Computed values

Within r2SCAN, an O atom (bonded to 2 In and 1 Ga; 3.22 Å from the defect) at an O vacancy holding one H (charge +1; as H on metal; the missing O was bonded to 4 In; nearest metals In at 2.0 Å, In at 2.0 Å, In at 2.3 Å, In at 3.6 Å and In at 3.6 Å) in non-crystalline In–Ga–Zn oxide with [In]:[Ga]:[Zn] = 5:1:3 (remark: not checked against measurements; a learned potential made the glass; without the cell's charged background, about 0.2 eV higher per unit of positive charge; with the core hole its sign may differ) is found to have an initial-state O 1s binding-energy shift (relative to its element's mean in the defect-free film) of 0.06 eV and an initial-state O 1s binding-energy shift (relative to the same atom without the defect) of -0.06 eV.
Within r2SCAN, an O atom (bonded to 3 In and 1 Ga; 2.34 Å from the defect) at an O vacancy (charge 0; the missing O was bonded to 2 In and 2 Ga; nearest metals In at 1.8 Å, Ga at 1.8 Å, In at 2.1 Å, Ga at 2.3 Å and Ga at 3.7 Å) in amorphous In-Ga mixed oxide with a molar In-to-Ga ratio of 2:1 (remark: not checked against measurements; a learned potential made the glass; with the core hole its sign may differ) is found to have an initial-state O 1s binding-energy shift (relative to its element's mean in the defect-free film) of 0.49 eV and an initial-state O 1s binding-energy shift (relative to the same atom without the defect) of 0.32 eV.
Within r2SCAN, an O atom (bonded to 2 Ga and 1 Zn; 3.90 Å from the defect) at an O vacancy holding two H (charge 0; as two H on metals; the missing O was bonded to 2 Ga and 2 Zn; nearest metals Zn at 1.9 Å, Ga at 2.0 Å, Ga at 2.1 Å, Zn at 2.4 Å and Zn at 3.4 Å) in non-crystalline In–Ga–Zn oxide with [In]:[Ga]:[Zn] = 1:3:2 (remark: not checked against measurements; a learned potential made the glass; with the core hole its sign may differ) is found to have an initial-state O 1s binding-energy shift (relative to its element's mean in the defect-free film) of 0.40 eV and an initial-state O 1s binding-energy shift (relative to the same atom without the defect) of 0.00 eV.
An O atom (bonded to 1 In, 1 Ga and 1 Zn; to 1 In, 1 Ga and 2 Zn without the defect; 3.36 Å from the defect) at interstitial H (charge -1; as H on metal; nearest metals Zn at 1.6 Å, Ga at 1.8 Å, Zn at 2.9 Å, Ga at 3.0 Å and Ga at 3.3 Å) in non-crystalline In–Ga–Zn oxide with [In]:[Ga]:[Zn] = 1:1:2 was studied in r2SCAN (remark: not checked against measurements; a learned potential made the glass; usually not the lowest form at this charge; includes a lasting rearrangement of the glass; without the cell's charged background, about 0.2 eV higher per unit of positive charge; with the core hole its sign may differ), where its initial-state O 1s binding-energy shift (relative to its element's mean in the defect-free film) equals -0.31 eV and its initial-state O 1s binding-energy shift (relative to the same atom without the defect) equals -0.11 eV.
An O atom (bonded to 3 Ga; 3.02 Å from the defect) at interstitial H (charge -1; as H on metal; nearest metals Ga at 1.6 Å, In at 2.1 Å, Ga at 3.0 Å, Ga at 3.0 Å and Ga at 3.3 Å) in amorphous In-Ga mixed oxide with a molar In-to-Ga ratio of 1:5 was studied in r2SCAN (remark: not checked against measurements; a learned potential made the glass; usually not the lowest form at this charge; without the cell's charged background, about 0.2 eV higher per unit of positive charge; with the core hole its sign may differ), where its initial-state O 1s binding-energy shift (relative to its element's mean in the defect-free film) equals -0.34 eV and its initial-state O 1s binding-energy shift (relative to the same atom without the defect) equals -0.42 eV.
Within r2SCAN, an O atom (bonded to 3 In and 1 Zn; 3.69 Å from the defect) at interstitial H (charge +1; as a hydroxyl; nearest metals In at 2.6 Å, In at 2.6 Å, In at 2.9 Å, In at 3.4 Å and In at 3.5 Å) in amorphous In-Zn mixed oxide with a molar In-to-Zn ratio of 2:1 (remark: not checked against measurements; a learned potential made the glass; without the cell's charged background, about 0.2 eV higher per unit of positive charge; with the core hole its sign may differ) is found to have an initial-state O 1s binding-energy shift (relative to its element's mean in the defect-free film) of 0.25 eV and an initial-state O 1s binding-energy shift (relative to the same atom without the defect) of 0.22 eV.
Within r2SCAN, an O atom (bonded to 4 In; 3.17 Å from the defect) at interstitial H (charge +1; as a hydroxyl; nearest metals In at 2.7 Å, In at 2.7 Å, In at 2.8 Å, Ga at 3.1 Å and In at 3.5 Å) in amorphous In-Ga oxide (In:Ga = 3:1) (remark: not checked against measurements; a learned potential made the glass; without the cell's charged background, about 0.2 eV higher per unit of positive charge; with the core hole its sign may differ) is found to have an initial-state O 1s binding-energy shift (relative to its element's mean in the defect-free film) of 0.56 eV and an initial-state O 1s binding-energy shift (relative to the same atom without the defect) of 0.33 eV.
An O atom (bonded to 3 Ga; 3.69 Å from the defect) at interstitial H (charge -1; as a hydroxyl; nearest metals In at 2.6 Å, In at 2.6 Å, Ga at 2.7 Å, Ga at 2.8 Å and Ga at 3.0 Å) in non-crystalline In–Ga–Zn oxide with [In]:[Ga]:[Zn] = 1:2:1 was studied in r2SCAN (remark: not checked against measurements; a learned potential made the glass; metals trap two of the electrons, and in HSE06 such forms are almost never as stable as charge +1; includes a lasting rearrangement of the glass; without the cell's charged background, about 0.2 eV higher per unit of positive charge; with the core hole its sign may differ), where its initial-state O 1s binding-energy shift (relative to its element's mean in the defect-free film) equals 0.44 eV and its initial-state O 1s binding-energy shift (relative to the same atom without the defect) equals 0.69 eV.
Within r2SCAN, an O atom (bonded to 1 In, 1 Ga and 1 Zn; 2.70 Å from the defect) at an O vacancy holding two H (charge 0; as two H on metals; the missing O was bonded to 1 In, 1 Ga and 2 Zn; nearest metals Ga at 1.8 Å, Zn at 2.1 Å, In at 2.4 Å, Zn at 2.6 Å and Ga at 3.3 Å) in non-crystalline In–Ga–Zn oxide with [In]:[Ga]:[Zn] = 1:1:4 (remark: not checked against measurements; a learned potential made the glass; with the core hole its sign may differ) is found to have an initial-state O 1s binding-energy shift (relative to its element's mean in the defect-free film) of 0.11 eV and an initial-state O 1s binding-energy shift (relative to the same atom without the defect) of -0.10 eV.
Within r2SCAN, an O atom (bonded to 2 Ga and 2 Zn; to 2 Ga and 1 Zn without the defect; 3.22 Å from the defect) at an O vacancy with one H 2.4 Å away (charge -1; as H on metal; the missing O was bonded to 1 Ga and 2 Zn; the metals nearest to the vacant site are Zn at 1.5 Å, Ga at 1.6 Å, Zn at 1.6 Å, Zn at 3.5 Å and Ga at 3.6 Å) in amorphous InGaZnO4 of low density (5.24 g/cm³) (remark: not checked against measurements; a learned potential made the glass; metals trap two of the electrons, and in HSE06 such forms are almost never as stable as charge +1; without the cell's charged background, about 0.2 eV higher per unit of positive charge; with the core hole its sign may differ) is found to have an initial-state O 1s binding-energy shift (relative to its element's mean in the defect-free film) of -0.30 eV and an initial-state O 1s binding-energy shift (relative to the same atom without the defect) of -0.08 eV.
An O atom (bonded to 1 Ga and 2 Zn; 3.51 Å from the defect) at an O vacancy holding one H (charge -1; as H on metal; the missing O was bonded to 1 Ga and 2 Zn; nearest metals Zn at 1.4 Å, Ga at 1.6 Å, Zn at 2.3 Å, Zn at 3.2 Å and Zn at 3.3 Å) in amorphous Ga-Zn oxide (Ga:Zn = 1:2) was studied in r2SCAN (remark: not checked against measurements; a learned potential made the glass; metals trap two of the electrons, and in HSE06 such forms are almost never as stable as charge +1; without the cell's charged background, about 0.2 eV higher per unit of positive charge; with the core hole its sign may differ), where its initial-state O 1s binding-energy shift (relative to its element's mean in the defect-free film) equals -0.46 eV and its initial-state O 1s binding-energy shift (relative to the same atom without the defect) equals -0.01 eV.
An O atom (bonded to 2 In and 2 Ga; 2.63 Å from the defect) at an O vacancy holding one H (charge +1; as H on metal; the missing O was bonded to 3 Ga; nearest metals Ga at 1.7 Å, Ga at 2.0 Å, Ga at 2.3 Å, Ga at 3.3 Å and In at 3.5 Å) in amorphous In-Ga mixed oxide with a molar In-to-Ga ratio of 1:1 was studied in r2SCAN (remark: not checked against measurements; a learned potential made the glass; without the cell's charged background, about 0.2 eV higher per unit of positive charge; with the core hole its sign may differ), where its initial-state O 1s binding-energy shift (relative to its element's mean in the defect-free film) equals 0.27 eV and its initial-state O 1s binding-energy shift (relative to the same atom without the defect) equals 0.08 eV.
An O atom (bonded to 1 In and 3 Zn; 3.17 Å from the defect) at interstitial H (charge -1; as a hydroxyl; nearest metals Zn at 2.3 Å, Zn at 2.4 Å, Zn at 2.5 Å, Zn at 2.5 Å and Zn at 2.5 Å) in amorphous In-Zn oxide (In:Zn = 1:3) was studied in r2SCAN (remark: not checked against measurements; a learned potential made the glass; it may ionize in a larger cell; metals trap two of the electrons, and in HSE06 such forms are almost never as stable as charge +1; without the cell's charged background, about 0.2 eV higher per unit of positive charge; with the core hole its sign may differ), where its initial-state O 1s binding-energy shift (relative to its element's mean in the defect-free film) equals 0.39 eV and its initial-state O 1s binding-energy shift (relative to the same atom without the defect) equals 0.20 eV.
An O atom (bonded to 4 Zn; 2.74 Å from the defect) at interstitial H (charge -1; as H on metal; nearest metals Zn at 1.6 Å, Zn at 1.8 Å, Ga at 2.5 Å, Zn at 3.1 Å and Zn at 3.3 Å) in non-crystalline In–Ga–Zn oxide with [In]:[Ga]:[Zn] = 1:3:6 was studied in r2SCAN (remark: not checked against measurements; a learned potential made the glass; usually not the lowest form at this charge; without the cell's charged background, about 0.2 eV higher per unit of positive charge; with the core hole its sign may differ), where its initial-state O 1s binding-energy shift (relative to its element's mean in the defect-free film) equals -0.06 eV and its initial-state O 1s binding-energy shift (relative to the same atom without the defect) equals -0.12 eV.
Within r2SCAN, an O atom (bonded to 3 Ga; 3.38 Å from the defect) at interstitial H (charge +1; as a hydroxyl; nearest metals Ga at 2.3 Å, Ga at 2.6 Å, In at 2.7 Å, Zn at 3.0 Å and Ga at 3.2 Å) in amorphous In-Ga-Zn oxide (In:Ga:Zn = 1:4:1) (remark: not checked against measurements; a learned potential made the glass; without the cell's charged background, about 0.2 eV higher per unit of positive charge; with the core hole its sign may differ) is found to have an initial-state O 1s binding-energy shift (relative to its element's mean in the defect-free film) of 0.70 eV and an initial-state O 1s binding-energy shift (relative to the same atom without the defect) of 0.13 eV.
An O atom (bonded to 2 In and 2 Ga; 3.10 Å from the defect) at an O vacancy holding one H (charge +1; as H on metal; the missing O was bonded to 2 In and 1 Ga; nearest metals Ga at 1.9 Å, In at 2.7 Å, Ga at 3.0 Å, Ga at 3.2 Å and In at 3.2 Å) in amorphous In-Ga oxide (In:Ga = 1:2) was studied in r2SCAN (remark: not checked against measurements; a learned potential made the glass; without the cell's charged background, about 0.2 eV higher per unit of positive charge; with the core hole its sign may differ), where its initial-state O 1s binding-energy shift (relative to its element's mean in the defect-free film) equals -0.14 eV and its initial-state O 1s binding-energy shift (relative to the same atom without the defect) equals -0.11 eV.